| formula | symmetry | system | theory | remark | result |
|---|---|---|---|---|---|
| CuNdO3(1 0 0) surface | Pnma | - | the study of adsorption in HSE06+D4 (starting from r2SCAN's structures) | - | hydrogen adsorption energy E_ads at the HSE06-D4 level -2.62 eV |
| Ti3Al7 | P-4m2 | (115) surface | the study of adsorption in HSE06+D4 (starting from r2SCAN's structures) | - | hydrogen adsorption energy E_ads at the HSE06-D4 level -0.98 eV; nitrogen adsorption energy E_ads at the HSE06-D4 level -2.24 eV; E_ads(H) − E_ads(N) (HSE06+D4) 1.26 eV |
| TmTa2Pt15Sn2 | R-3m | (0001) surface | the study of adsorption in HSE06+D4 (starting from r2SCAN's structures) | - | hydrogen adsorption energy E_ads at the HSE06-D4 level -0.57 eV; sulfur adsorption energy E_ads at the HSE06-D4 level -1.24 eV; E_ads(H) − E_ads(S) (HSE06+D4) 0.67 eV |
| LiCu3ZnSi2S7 | P1 | (100) surface | the study of adsorption in HSE06+D4 (starting from r2SCAN's structures) | - | hydrogen adsorption energy E_ads at the HSE06-D4 level 1.25 eV |
| Zr2LiGe2PS(0 0 1) surface | P4/nmm | - | the study of adsorption in HSE06+D4 (starting from r2SCAN's structures) | - | hydrogen adsorption energy E_ads at the HSE06-D4 level 1.06 eV; CO adsorption energy (HSE06+D4) -0.57 eV; HSE06-D4 adsorption energy of H relative to that of CO 1.64 eV |
| V5CoY6O24(1 1 0) surface | F222 | - | the study of adsorption in HSE06+D4 (starting from r2SCAN's structures) | - | hydrogen adsorption energy E_ads at the HSE06-D4 level -2.87 eV |
| Ti2ON(10-12) surface | P-62m | - | the study of adsorption in HSE06+D4 (starting from r2SCAN's structures) | - | hydrogen adsorption energy E_ads at the HSE06-D4 level -0.91 eV |
| Al7Ru8Ta2Si(0 0 1) surface | Amm2 | - | the study of adsorption in HSE06+D4 (starting from r2SCAN's structures) | - | hydrogen adsorption energy E_ads at the HSE06-D4 level -0.99 eV; CO adsorption energy (HSE06+D4) -1.40 eV; HSE06-D4 adsorption energy of H relative to that of CO 0.41 eV |
| VRb3Se4(1 1 0) surface | I-43m | slab: large | the study of adsorption in HSE06+D4 (starting from r2SCAN's structures) | - | hydrogen adsorption energy E_ads at the HSE06-D4 level 0.16 eV |
| MgZn2O3 | P31m | (10-10) surface | the study of adsorption in HSE06+D4 (starting from r2SCAN's structures) | at this coverage | hydrogen adsorption energy E_ads at the HSE06-D4 level 0.66 eV |
| Hf17Ge18(0 0 1) surface | P21 | - | the study of adsorption in HSE06+D4 (starting from r2SCAN's structures) | on one of two sides that nearly tie | hydrogen adsorption energy E_ads at the HSE06-D4 level -0.33 eV; E_ads(H) − E_ads(N) (HSE06+D4) 0.82 eV |
| Nb4N5(0 0 1) surface | P-4m2 | - | the study of adsorption in HSE06+D4 (starting from r2SCAN's structures) | - | hydrogen adsorption energy E_ads at the HSE06-D4 level -1.53 eV |
| TiZrScAgTe6(0001) surface | P312 | - | the study of adsorption in HSE06+D4 (starting from r2SCAN's structures) | - | hydrogen adsorption energy E_ads at the HSE06-D4 level 1.02 eV; CO adsorption energy (HSE06+D4) -0.70 eV; HSE06-D4 adsorption energy of H relative to that of CO 1.72 eV |
| zinc-blende aluminum phosphide(1 1 0) surface | F-43m | - | the study of adsorption in HSE06+D4 (starting from r2SCAN's structures) | at this coverage | hydrogen adsorption energy E_ads at the HSE06-D4 level 0.54 eV |
| corundum-type V2O3 | R-3c | (01-12) surface | the study of adsorption in HSE06+D4 (starting from r2SCAN's structures) | - | hydrogen adsorption energy E_ads at the HSE06-D4 level 0.13 eV |
| Sn3Mo4Hf8ScB20(0001) surface | P-3m1 | - | the study of adsorption in HSE06+D4 (starting from r2SCAN's structures) | - | hydrogen adsorption energy E_ads at the HSE06-D4 level 0.44 eV; HSE06-D4 adsorption energy of H relative to that of CO 1.37 eV |